Relaxed structures from a DFT study of SiHI2 adsorbed on Co/Si-terminated CoSi(100) precovered with 5.1 I per nm²

They can include metastable forms and reference structures, such as a clean host or a free molecule. Learned potentials proposed many of the starting structures, and made any amorphous part.

A slab (Co48HI8Si49), relaxed in rev-vdW-DF2 with the first 48 atoms held:
106
Lattice="12.4992 0 0 -3.1248 9.3744 0 0 0 25" pbc="T T F"
Co 0 2.219 6
Co 6.25 2.219 6
Co 3.125 5.344 6
Co 9.374 5.344 6
Co 0 8.469 6
Co 6.25 8.469 6
Si 0.983 0 6.055
Si 7.232 0 6.055
Si 4.107 3.125 6.055
Si 10.357 3.125 6.055
Si 0.983 6.25 6.055
Si 7.232 6.25 6.055
Si 4.687 0.58 6.874
Si 10.937 0.58 6.874
Co 2.468 1.562 6.929
Co 8.718 1.562 6.929
Si 1.562 3.704 6.874
Si 7.812 3.704 6.874
Co -0.657 4.687 6.929
Co 5.593 4.687 6.929
Si -1.562 6.829 6.874
Si 4.687 6.829 6.874
Co 2.468 7.812 6.929
Co 8.718 7.812 6.929
Co 4.687 2.468 8.21
Co 10.937 2.468 8.21
Co 1.562 5.593 8.21
Co 7.812 5.593 8.21
Co -1.562 8.718 8.21
Co 4.687 8.718 8.21
Si 0.58 1.562 8.264
Si 6.829 1.562 8.264
Si 3.704 4.687 8.264
Si 9.954 4.687 8.264
Si 0.58 7.812 8.264
Si 6.829 7.812 8.264
Co 5.344 0 9.139
Co 11.594 0 9.139
Si 3.125 0.983 9.084
Si 9.374 0.983 9.084
Co 2.219 3.125 9.139
Co 8.469 3.125 9.139
Si 0 4.107 9.084
Si 6.25 4.107 9.084
Co -0.906 6.25 9.139
Co 5.344 6.25 9.139
Si 3.125 7.232 9.084
Si 9.374 7.232 9.084
Co 0.023 2.222 10.421
Co 6.244 2.219 10.444
Co 3.134 5.337 10.43
Co 9.397 5.332 10.409
Co 0.013 8.466 10.424
Co 6.266 8.474 10.409
Si 0.986 0.003 10.48
Si 7.233 0.004 10.48
Si 4.107 3.115 10.519
Si 10.369 3.111 10.477
Si 0.991 6.246 10.479
Si 7.243 6.247 10.464
Si 4.686 0.577 11.32
Si 10.955 0.554 11.318
Co 2.471 1.563 11.338
Co 8.73 1.561 11.324
Si 1.581 3.675 11.336
Si 7.829 3.689 11.305
Co -0.637 4.659 11.322
Si -1.562 6.784 11.317
Si 4.7 6.824 11.301
Co 2.484 7.787 11.332
Co 8.722 7.794 11.308
Co 5.605 4.68 11.35
Co 10.981 2.447 12.591
Co 1.6 5.586 12.607
Co 7.883 5.612 12.567
Co -1.564 8.677 12.575
Co 4.72 8.731 12.58
Co 4.743 2.493 12.716
Si 6.851 1.492 12.791
Si 9.96 4.61 12.788
Si 3.692 4.72 12.762
Si 0.564 7.719 12.783
Si 6.831 7.777 12.758
Si 0.617 1.49 12.88
Si 3.132 0.798 13.429
Co 2.158 9.279 13.448
Si 9.438 0.9 13.519
Co 8.449 3.006 13.518
Si 0.081 4.02 13.462
Si 6.389 4.111 13.475
Co -0.906 6.08 13.497
Co 5.362 6.18 13.506
Si 9.448 7.146 13.537
Si 3.223 7.187 13.535
Co 8.47 9.236 13.488
Co 2.223 2.982 13.706
I 4.395 2.901 15.297
Si 1.158 2.816 15.729
I 10.687 0.09 15.838
H -0.348 2.768 15.774
I 2.403 8.352 15.837
I -1.802 6.355 15.85
I 8.202 3.155 15.995
I 5.72 6.358 15.956
I 1.804 0.729 16.998
I 1.602 4.698 17.316

A slab (Co48HI8Si49), relaxed in rev-vdW-DF2 with the first 48 atoms held:
106
Lattice="12.4992 0 0 -3.1248 9.3744 0 0 0 25" pbc="T T F"
Co 0 2.219 6
Co 6.25 2.219 6
Co 3.125 5.344 6
Co 9.374 5.344 6
Co 0 8.469 6
Co 6.25 8.469 6
Si 0.983 0 6.055
Si 7.232 0 6.055
Si 4.107 3.125 6.055
Si 10.357 3.125 6.055
Si 0.983 6.25 6.055
Si 7.232 6.25 6.055
Si 4.687 0.58 6.874
Si 10.937 0.58 6.874
Co 2.468 1.562 6.929
Co 8.718 1.562 6.929
Si 1.562 3.704 6.874
Si 7.812 3.704 6.874
Co -0.657 4.687 6.929
Co 5.593 4.687 6.929
Si -1.562 6.829 6.874
Si 4.687 6.829 6.874
Co 2.468 7.812 6.929
Co 8.718 7.812 6.929
Co 4.687 2.468 8.21
Co 10.937 2.468 8.21
Co 1.562 5.593 8.21
Co 7.812 5.593 8.21
Co -1.562 8.718 8.21
Co 4.687 8.718 8.21
Si 0.58 1.562 8.264
Si 6.829 1.562 8.264
Si 3.704 4.687 8.264
Si 9.954 4.687 8.264
Si 0.58 7.812 8.264
Si 6.829 7.812 8.264
Co 5.344 0 9.139
Co 11.594 0 9.139
Si 3.125 0.983 9.084
Si 9.374 0.983 9.084
Co 2.219 3.125 9.139
Co 8.469 3.125 9.139
Si 0 4.107 9.084
Si 6.25 4.107 9.084
Co -0.906 6.25 9.139
Co 5.344 6.25 9.139
Si 3.125 7.232 9.084
Si 9.374 7.232 9.084
Co 0.019 2.225 10.425
Co 6.272 2.215 10.402
Co 3.13 5.335 10.41
Co 9.394 5.355 10.429
Co -0.013 8.449 10.443
Co 6.269 8.468 10.419
Si 4.116 3.115 10.466
Si 10.366 3.133 10.493
Si 0.981 6.235 10.491
Si 7.234 6.251 10.475
Si -2.147 9.369 10.512
Si 4.121 9.369 10.471
Si 4.707 0.558 11.29
Si 10.94 0.561 11.314
Co 2.488 1.523 11.343
Co 8.738 1.543 11.318
Si 1.586 3.676 11.309
Si 7.824 3.678 11.303
Co 5.6 4.664 11.309
Si 4.699 6.802 11.313
Co 2.507 7.778 11.305
Co 8.725 7.806 11.34
Co -0.669 4.697 11.412
Si -1.571 6.831 11.352
Co 4.757 2.499 12.556
Co 10.972 2.453 12.591
Co 1.586 5.594 12.6
Co 7.809 5.587 12.571
Co 4.725 8.738 12.578
Si 0.633 7.748 12.728
Co -1.573 8.725 12.712
Si 0.558 1.516 12.812
Si 6.834 1.521 12.767
Si 3.687 4.635 12.761
Si 9.933 4.652 12.822
Si 6.796 7.752 12.82
Co 2.24 9.268 13.409
Si 3.327 0.944 13.499
Si 9.443 0.936 13.53
Co 2.247 2.981 13.465
Co 8.439 3.032 13.466
Si 0.144 3.982 13.507
Si 6.335 4.031 13.507
Co 5.306 6.129 13.465
Si 9.295 7.103 13.515
Si 3.226 7.162 13.522
Co -0.986 6.303 13.64
Co 8.377 9.224 13.587
I -1.025 8.413 15.305
Si 7.817 8.746 15.726
I -0.737 4.738 15.789
I 5.384 5.178 15.829
I 8.47 2.249 15.876
I 2.628 2.717 15.92
I 2.706 8.455 15.85
H 6.378 8.556 16.097
I 8.661 6.542 16.778
I 11.811 0.996 17.444

A slab (Co48HI8Si49), relaxed in rev-vdW-DF2 with the first 48 atoms held:
106
Lattice="12.4992 0 0 -3.1248 9.3744 0 0 0 25" pbc="T T F"
Co 0 2.219 6
Co 6.25 2.219 6
Co 3.125 5.344 6
Co 9.374 5.344 6
Co 0 8.469 6
Co 6.25 8.469 6
Si 0.983 0 6.055
Si 7.232 0 6.055
Si 4.107 3.125 6.055
Si 10.357 3.125 6.055
Si 0.983 6.25 6.055
Si 7.232 6.25 6.055
Si 4.687 0.58 6.874
Si 10.937 0.58 6.874
Co 2.468 1.562 6.929
Co 8.718 1.562 6.929
Si 1.562 3.704 6.874
Si 7.812 3.704 6.874
Co -0.657 4.687 6.929
Co 5.593 4.687 6.929
Si -1.562 6.829 6.874
Si 4.687 6.829 6.874
Co 2.468 7.812 6.929
Co 8.718 7.812 6.929
Co 4.687 2.468 8.21
Co 10.937 2.468 8.21
Co 1.562 5.593 8.21
Co 7.812 5.593 8.21
Co -1.562 8.718 8.21
Co 4.687 8.718 8.21
Si 0.58 1.562 8.264
Si 6.829 1.562 8.264
Si 3.704 4.687 8.264
Si 9.954 4.687 8.264
Si 0.58 7.812 8.264
Si 6.829 7.812 8.264
Co 5.344 0 9.139
Co 11.594 0 9.139
Si 3.125 0.983 9.084
Si 9.374 0.983 9.084
Co 2.219 3.125 9.139
Co 8.469 3.125 9.139
Si 0 4.107 9.084
Si 6.25 4.107 9.084
Co -0.906 6.25 9.139
Co 5.344 6.25 9.139
Si 3.125 7.232 9.084
Si 9.374 7.232 9.084
Co 0.018 2.222 10.414
Co 6.267 2.227 10.401
Co 3.116 5.347 10.438
Co 9.404 5.357 10.415
Co 0.006 8.452 10.421
Co 6.238 8.458 10.431
Si 4.103 3.141 10.464
Si 10.366 3.136 10.472
Si 0.972 6.221 10.532
Si 7.239 6.246 10.48
Si -2.136 9.36 10.471
Si 4.11 9.351 10.521
Si 10.946 0.549 11.295
Si 4.695 0.57 11.269
Co 2.484 1.518 11.312
Co 8.723 1.537 11.32
Si 1.551 3.67 11.35
Si 7.849 3.704 11.296
Co 5.612 4.682 11.31
Si 4.698 6.841 11.315
Co 8.727 7.788 11.312
Co -0.655 4.659 11.368
Si -1.538 6.778 11.367
Co 2.485 7.785 11.369
Co 4.713 2.487 12.535
Co 10.959 2.453 12.547
Co 7.882 5.607 12.585
Co -1.532 8.718 12.578
Si 6.812 1.635 12.685
Co 1.557 5.539 12.71
Si 0.574 1.513 12.787
Si 3.701 4.606 12.766
Si 6.854 7.743 12.815
Si 0.562 7.845 12.76
Co 4.789 8.801 12.819
Si 10 4.638 12.876
Co 2.231 2.967 13.443
Co 5.288 6.173 13.434
Co 2.274 9.36 13.435
Si 3.268 0.889 13.509
Si 9.522 0.945 13.486
Co 8.451 3.03 13.459
Si 6.332 4.072 13.475
Si 3.204 7.13 13.458
Si 9.441 7.203 13.506
Co 8.474 9.265 13.456
Co -0.843 6.142 13.636
Si 0.013 3.852 13.707
Si 3.955 9.333 14.926
H 5.359 0.209 14.986
I 1.425 6.242 15.337
I 2.762 1.917 15.847
I 5.526 5.186 15.806
I 10.22 6.436 15.843
I 7.949 2.303 15.867
I 7.721 9.114 15.862
I -0.634 3.276 16.187
I 3.948 8.276 17.217

A slab (Co48I6Si48), relaxed in rev-vdW-DF2 with the first 48 atoms held:
102
Lattice="12.4992 0 0 -3.1248 9.3744 0 0 0 25" pbc="T T F"
Co 0 2.219 6
Co 6.25 2.219 6
Co 3.125 5.344 6
Co 9.374 5.344 6
Co 0 8.469 6
Co 6.25 8.469 6
Si 0.983 0 6.055
Si 7.232 0 6.055
Si 4.107 3.125 6.055
Si 10.357 3.125 6.055
Si 0.983 6.25 6.055
Si 7.232 6.25 6.055
Si 4.687 0.58 6.874
Si 10.937 0.58 6.874
Co 2.468 1.562 6.929
Co 8.718 1.562 6.929
Si 1.562 3.704 6.874
Si 7.812 3.704 6.874
Co -0.657 4.687 6.929
Co 5.593 4.687 6.929
Si -1.562 6.829 6.874
Si 4.687 6.829 6.874
Co 2.468 7.812 6.929
Co 8.718 7.812 6.929
Co 4.687 2.468 8.21
Co 10.937 2.468 8.21
Co 1.562 5.593 8.21
Co 7.812 5.593 8.21
Co -1.562 8.718 8.21
Co 4.687 8.718 8.21
Si 0.58 1.562 8.264
Si 6.829 1.562 8.264
Si 3.704 4.687 8.264
Si 9.954 4.687 8.264
Si 0.58 7.812 8.264
Si 6.829 7.812 8.264
Co 5.344 0 9.139
Co 11.594 0 9.139
Si 3.125 0.983 9.084
Si 9.374 0.983 9.084
Co 2.219 3.125 9.139
Co 8.469 3.125 9.139
Si 0 4.107 9.084
Si 6.25 4.107 9.084
Co -0.906 6.25 9.139
Co 5.344 6.25 9.139
Si 3.125 7.232 9.084
Si 9.374 7.232 9.084
Co 0.016 2.218 10.418
Co 6.264 2.22 10.421
Co 3.141 5.341 10.428
Co 9.395 5.34 10.417
Co 0.016 8.467 10.424
Co 6.264 8.468 10.419
Si 4.112 3.12 10.489
Si 10.365 3.117 10.478
Si 0.993 6.243 10.485
Si 7.242 6.245 10.475
Si -2.133 9.371 10.479
Si 4.111 9.37 10.486
Si 4.702 0.556 11.32
Si 10.943 0.552 11.316
Co 2.486 1.538 11.335
Co 8.714 1.555 11.333
Si 1.579 3.682 11.327
Si 7.83 3.683 11.314
Co -0.641 4.671 11.324
Co 5.607 4.683 11.33
Si -1.555 6.802 11.325
Si 4.701 6.805 11.324
Co 2.493 7.78 11.34
Co 8.725 7.793 11.316
Co 4.721 2.486 12.602
Co 10.96 2.453 12.582
Co 1.609 5.617 12.608
Co 7.863 5.596 12.586
Co -1.532 8.717 12.584
Co 4.725 8.715 12.597
Si 0.576 1.497 12.796
Si 6.823 1.502 12.818
Si 3.699 4.636 12.826
Si 9.963 4.617 12.799
Si 0.569 7.757 12.796
Si 6.827 7.75 12.79
Si 6.336 4.021 13.448
Si 3.225 0.902 13.536
Si 9.448 0.896 13.514
Co 2.187 3.018 13.482
Co 8.456 3.003 13.541
Si 0.095 4.029 13.469
Co -0.906 6.102 13.5
Co 5.362 6.11 13.541
Si 3.224 7.159 13.543
Si 9.466 7.16 13.519
Co 8.468 9.232 13.485
Co 2.2 9.271 13.461
I 10.899 0.15 15.884
I 2.48 2.033 15.876
I -1.637 6.475 15.89
I 2.413 8.335 15.856
I 8.347 3.219 16.006
I 5.653 6.081 15.998
